First-principles data

Compound  Case  Functional  Remark  Result
the gas-phase dissociation BCl2(OEt)⁺ → BCl2 + OEt⁺ (rearranged)  -  ωB97M-V//ωB97X-D3(BJ)  not checked against measurements  dissociation energy at 0 K 1.51 eV
substitutional Ir at the Al site 4.9 Å below the Al/Sc-terminated Al3Sc(111) surface  -  RPBE on rescaled rev-vdW-DF2 geometries  the same calculation in rev-vdW-DF2 missed its lab check on pure metals  ΔE_sub (Ir from Ir(s), Al to Al(s)) -0.97 eV
Ge-alloyed polar Pca2₁ ZrO2 with Ge on 6.25% of cation sites  Zr30Ge2O64 SQS (one configuration), (111) film, in-plane strain -1% biaxial, single domain, long axis labelled 1, polarization axis labelled 3 with its sense taken from the fluorite parent  DFT-LDA  not checked against measurements  clamped-film piezoelectric coefficient d33,f along the film normal -4.03 pm/V
fluorinated monoclinic ZrO2(-111), with 18.0 F per nm²  reaction Zr(C2H5)2* + 2 F* → Zr vacancy + ZrF2(C2H5)2(g) at a top Zr atom (originally bonded to already come out onto the surface, 6.4 Å from its site, and has 6 F), in a rebuilt form of the surface, 1.33 nm² cell  RPBE//r2SCAN+rVV10  not checked against measurements; the surface has many rebuilt forms, and lower ones may exist; the surface is metastable, as it has a lower form  E_des of the etch product -0.14 eV
non-crystalline In–Ga–Zn oxide with [In]:[Ga]:[Zn] = 2:1:1  Zn atom (bonded to 5 O; to 4 O without the defect; 2.29 Å from the defect) at interstitial H (charge -1; as a hydroxyl; nearest metals Zn at 2.1 Å, Zn at 2.3 Å, Ga at 2.3 Å, In at 2.7 Å and In at 3.0 Å)  r2SCAN meta-GGA  not checked against measurements; a learned potential made the glass; it may ionize in a larger cell; metals trap two of the electrons, and in HSE06 such forms are almost never as stable as charge +1; without the cell's charged background, about 0.2 eV higher per unit of positive charge; with the core hole its sign may differ  initial-state chemical shift of the Zn 1s binding energy from its mean in the defect-free film -0.13 eV; initial-state contribution to the Zn 1s binding energy shift, referenced to the same atom with no defect present -0.49 eV
gas-phase dissociation Ge(CH2SiMe3)Cl3 → GeCl3 + CH2SiMe3  -  r2SCAN-D4//ωB97X-D3(BJ)  not checked against measurements  bond strength (BDE, 0 K) 3.12 eV
β-Si3N4(0001) surface with 6.0 F atoms and 6.0 NH groups per nm²  etch step (*N)2(*NH)SiF + CH3F(g) → (*N)2SiF2 + *NH(CH3) (CH3F breaking the Si-N back bond (to *NH)), simulation box with 1.50 nm² in-plane area  transition-state theory on r2SCAN+rVV10  this method missed its lab check on barriers; a lower path may exist  log₁₀ of the barrier-crossing rate (s⁻¹ per free site) from the gas phase at 25 °C and 1 Torr -55.1; log₁₀ of the barrier-crossing rate (s⁻¹ per free site) from the gas phase at 250 °C and 1 Torr -30.9; log₁₀ of the barrier-crossing rate (s⁻¹ per free site) from the gas phase at 600 °C and 1 Torr -17.8; log10(k/s⁻¹) for barrier crossing from the adsorbed state at 25 °C -51.2; log10(k/s⁻¹) for barrier crossing from the adsorbed state at 250 °C -24.6; log10(k/s⁻¹) for barrier crossing from the adsorbed state at 600 °C -10.4
non-crystalline In–Ga–Zn oxide with [In]:[Ga]:[Zn] = 2:3:1  O vacancy (charge +1; the missing O was bonded to 1 In and 2 Ga; nearest metals Ga at 1.7 Å, In at 2.1 Å, Ga at 2.3 Å, Ga at 3.2 Å and Ga at 3.7 Å)  LAK on r2SCAN geometries  not checked against measurements; a learned potential made the glass; this form is never the stable one in HSE06  standard deviation of the complete electron paramagnetic resonance line shape from hyperfine coupling to indium, gallium and hydrogen nuclei 110.6 mT; overall ESR hyperfine broadening from In, Ga and H nuclei (standard deviation σ, single dominant nucleus excluded) 30.9 mT; spin participation ratio (as a fraction of a cell of about 170 atoms) 0.035